Computed values

Within derived from the Bethe-Salpeter equation (on r²SCAN's bands, from G0W0's gap), with any spin-orbit correction, Mg3ZnO4 (space group Cm) is found to have a first bright exciton energy with spin-orbit correction of 4.92 eV.
Cs2Na3InO4 (space group P21/c) was studied in the Bethe-Salpeter equation (on r²SCAN's bands, from G0W0's gap), with any spin-orbit correction, where its first bright exciton energy with spin-orbit correction equals 3.92 eV.
Within derived from HSE06, and from the Bethe-Salpeter equation (on r²SCAN's bands, from G0W0's gap), with any spin-orbit correction, Dy2ScAlO6 (space group P21/c) (gap: G0W0) is found to have a first bright exciton energy with spin-orbit correction of 6.63 eV.
MoO3 (space group Pmc2_1) (gap: G0W0) was studied in derived from HSE06, and from the Bethe-Salpeter equation (on r²SCAN's bands, from G0W0's gap), with any spin-orbit correction, where its first bright exciton energy with spin-orbit correction equals 3.15 eV.
pyrochlore Sc2Si2O7 (space group Fd-3m) (gap: G0W0) was studied in derived from HSE06, and from the Bethe-Salpeter equation (on r²SCAN's bands, from G0W0's gap), with any spin-orbit correction, where its first bright exciton energy with spin-orbit correction equals 6.03 eV.
Within derived from HSE06, and from the Bethe-Salpeter equation (on r²SCAN's bands, from G0W0's gap), with any spin-orbit correction, Ba4YBi2TaO12 (space group P2/m) is found to have a first bright exciton energy with spin-orbit correction of 1.94 eV.
Na3TlF6 (space group R3) (gap: G0W0) was studied in derived from HSE06, and from the Bethe-Salpeter equation (on r²SCAN's bands, from G0W0's gap), with any spin-orbit correction, where its first bright exciton energy with spin-orbit correction equals 5.68 eV.
Ba3WN4 (space group I-43m) was studied in derived from HSE06, and from the Bethe-Salpeter equation (on r²SCAN's bands, from G0W0's gap), with any spin-orbit correction, where its first bright exciton energy with spin-orbit correction equals 2.80 eV.
LiDy2TaO6 (space group P21/c) (gap: G0W0) was studied in derived from HSE06, and from the Bethe-Salpeter equation (on r²SCAN's bands, from G0W0's gap), with any spin-orbit correction, where its first bright exciton energy with spin-orbit correction equals 5.43 eV.
paraelectric LiNbO3 (space group R-3c) was studied in the Bethe-Salpeter equation (on r²SCAN's bands, from G0W0's gap), with any spin-orbit correction, where its first bright exciton energy with spin-orbit correction equals 3.98 eV.
Within the Bethe-Salpeter equation (on r²SCAN's bands, from G0W0's gap), with any spin-orbit correction, Bi2Zn3O6 (space group I-43m) (gap: G0W0) is found to have a first bright exciton energy with spin-orbit correction of 4.04 eV.
HfTiO4 (space group I-4m2) (gap: G0W0) was studied in derived from HSE06, and from the Bethe-Salpeter equation (on r²SCAN's bands, from G0W0's gap), with any spin-orbit correction, where its first bright exciton energy with spin-orbit correction equals 3.79 eV.
Within the Bethe-Salpeter equation (on r²SCAN's bands, from G0W0's gap), with any spin-orbit correction, Sr2InO(OH)3 (space group R3m) (gap: G0W0) is found to have a first bright exciton energy with spin-orbit correction of 2.59 eV.